Formula; Symmetry; System; Functional; Remark; Result
trigonal MgAu2AgAl2(11-20) surface; P-3m1; 9.0 Å thin film; DFT (LDA); doubtful; density of states within about 0.2 eV of the Fermi energy 0.371 states/eV per atom
tetragonal Ir8Cu(100) surface; I4/mmm; 12.1 Å thin film; r2SCAN+SOC; -; E_vac − E_F 4.86 eV
rhombohedral silver indium diselenide(11-20) surface; R3m; 8.6 Å thin film; HSE03; doubtful: this k-mesh is coarse for a metal; IP 5.94 eV
cubic Ti2MoCu; Fm-3m; neutral Mo antisite on the Ti site, 32-atom cell, chemical potentials of the pure elements; N12; doubtful: it includes the strain energy of another functional's geometry; formation energy 0.71 eV
tetragonal ordered Hf0.5Zr0.5O2(110) surface; I4_1/amd; 7.1 Å thin film; HSE12s; -; computed bandgap 4.98 eV
trigonal Sc3RuGa2Al3; P31m; -; DFT-r2SCAN; -; "unit cell dimension a 6.632 Å; c 4.153 Å"
tetragonal NaAlPo2(101) surface; I4/mcm; 10.7 Å thin film; DFT-HSE06; doubtful: it includes the strain energy of another functional's geometry; surface energy σ 0.35 J/m²
monoclinic RuFeIr3(001) surface; C2/m; 10.2 Å thin film; DFT-PBEsol; -; "average nearest-neighbor distance 2.580 Å; distance between the top and bottom atomic planes of the slab 8.224 Å; shortest interatomic distance 2.565 Å"
rhombohedral Pd2AuSi4; R-3m; Ge incorporated on the Si sublattice (7-fold site), 1/28 substitution; AM05; -; density of states within about 0.4 eV of the Fermi energy 0.313 states/eV per atom
tetragonal PdAuAgIn(100) surface; I-4m2; 10.4 Å thin film; optPBE-vdW; doubtful; density of states within about 0.2 eV of the Fermi energy 0.385 states/eV per atom
Mo2GaC; R3m; (11-20) surface, 4.5 Å film; DFT-r2SCAN; -; surface energy σ 2.35 J/m²
tetragonal Cd5OS4(100) surface; I-4m2; 6.1 Å thin film; r2SCAN+D3(BJ); doubtful: the cells may differ in a second way, such as a distortion that only some of them made, so their differences needn't come from the stated change; surface energy σ 0.67 J/m²
BaMg2Ga6; Immm; -; DFT-PBEsol; -; θ_D^el 282.9 K
tetragonal trinickel silicide(100) surface; I4/mmm; 8.7 Å thin film; HSE03; doubtful: it includes the strain energy of another functional's geometry; surface energy σ 2.17 J/m²
trigonal NbVI6; P-31m; -; r2SCAN+D3(BJ); -; "unit cell dimension a 7.149 Å; c 6.520 Å"
Rb2LiAlH6; P-3m1; neutral Li vacancy, 60-atom cell, from the pure elements; DFT-PBEsol; -; formation energy 2.78 eV
hexagonal Ta4CN3(11-20) surface; P-6m2; 7.4 Å thin film; DFT-HSE06; -; E_vac − E_F 4.59 eV
Au2Ag3; Immm; (010) surface, 4.1 Å film; MS-B86bl; doubtful; E_vac − E_F 4.57 eV
orthorhombic dicalcium aluminate; Ima2; Sb incorporated on the Ca sublattice, 1/8 substitution; r2SCAN+D3(BJ); doubtful: the result may have an error that comes from the set-up or the analysis; maximum local spin moment 0.156 μ_B
monoclinic silicon disulfide; P2_1/c; Bi incorporated on the Si sublattice, 1/12 substitution; r2SCAN+D3(BJ); -; "computed widest band gap in the vicinity of the Fermi level 2.326 eV; computed ε(lowest unoccupied) − ε(highest occupied) 0.496 eV"
orthorhombic BiInS3; Pnma; -; PET-MAD-S 1.6 (machine-learned potential); -; lowest zone-center optical phonon frequency (negative if imaginary) 25.30 1/cm
rhombohedral zirconium(IV) sulfide; R-3m; two-dimensional (2D) nanosheet, 5 layers thick; rVV10; -; EA 5.56 eV
rhombohedral Y8GaSb3Te4; R-3m; -; DFT-r2SCAN; -; "unit cell dimension a 8.719 Å; c 21.45 Å"
Nb2Co7; -; (001) film, about 12 Å thick, with Ni for the outermost Co; DFT-PBEsol; -; "average nearest-neighbor distance 2.385 Å; out-of-plane distance between the outermost atoms 9.865 Å; separation between a replacement atom and the closest atom in the rest of the thin film 2.389 Å"